DFT results

UNiCu4 in F-43m | MACE-MPA-0 (machine-learned potential) | formation energy per atom 0.06 eV atom⁻¹
CsCl-type LaIn in Pm-3m | DFT (r2SCAN) | formation energy per atom -0.64 eV atom⁻¹
hexagonal Cu6GdLaCa in P6/mmm | hybrid DFT (HSE06) (remark: doubtful: it includes the strain energy of another functional's geometry) | formation energy per atom -0.12 eV atom⁻¹
NiAgIr6 in P4/mmm | DFT (r2SCAN) | formation energy per atom 0.28 eV atom⁻¹
cubic plutonium monosilicide in Fm-3m | DFT (r2SCAN) (remark: not the ground state) | formation energy per atom -0.21 eV atom⁻¹
AgNi3Au3In3 in P3m1 | DFT (r2SCAN) | formation energy per atom -0.05 eV atom⁻¹
Fe2PtPd2Ni2 in C2/m | DFT (PBEsol) | formation energy per atom -0.07 eV atom⁻¹
triclinic C7H10O5 in P1 | GAM (remark: doubtful: it includes the strain energy of another functional's geometry) | formation energy per atom -0.49 eV atom⁻¹
Zn4SSe2Te in R3m | PET-MAD-S 1.6 (machine-learned potential) | formation energy per atom -0.80 eV atom⁻¹
ZrPtSSe3 in Pm | MACE-MPA-0+D3(BJ) (machine-learned potential) | formation energy per atom -0.81 eV atom⁻¹
monoclinic GaZn2Au8 in C2/m | r2SCAN+SOC (remark: doubtful: it includes the strain energy of another functional's geometry) | formation energy per atom -0.13 eV atom⁻¹
rhombohedral TiMoCSi in R3m | DFT (LDA) (remark: doubtful: it includes the strain energy of another functional's geometry) | formation energy per atom -0.48 eV atom⁻¹
RbRaF6 in P-3 | DFT (PBEsol) | formation energy per atom -2.04 eV atom⁻¹
monoclinic C10H10F6ClN2P in C2/m | rVV10 | formation energy per atom -0.70 eV atom⁻¹
tetragonal Mg3Au4Co in I4/mmm | SevenNet-l3i5 (machine-learned potential) | formation energy per atom -0.37 eV atom⁻¹
cubic SnZn6SiNF in F-43m | r2SCAN+SOC | formation energy per atom 0.16 eV atom⁻¹
monoclinic Pb4CdSe3Te2 in Cm | DFT (PBEsol) | formation energy per atom -0.44 eV atom⁻¹
orthorhombic W2TaBC in Pmc21 | DFT (LDA) (remark: doubtful: it includes the strain energy of another functional's geometry) | formation energy per atom -0.04 eV atom⁻¹
tetragonal PbRe3 in P4mm | rSCAN (remark: doubtful: it includes the strain energy of another functional's geometry) | formation energy per atom 0.95 eV atom⁻¹
Ti3S2Te4 in P3m1 | SevenNet-l3i5 (machine-learned potential) (remark: doubtful: it includes the strain energy of another functional's geometry) | formation energy per atom -0.92 eV atom⁻¹
MoCo2Ni in I4/mmm | DFT (r2SCAN) (remark: doubtful: it includes the strain energy of another functional's geometry) | formation energy per atom 0.13 eV atom⁻¹
trigonal TiTa2Si2C5 in P3m1, P3m1 chemical order, 30% hetero-pairs | DFT (r2SCAN) | formation energy per atom -0.15 eV atom⁻¹
La3MnFeSb3O14 in R-3m | DFT (r2SCAN) | formation energy per atom -2.48 eV atom⁻¹
tetragonal NiPt2Fe in I4/mmm | BLYP | formation energy per atom -0.23 eV atom⁻¹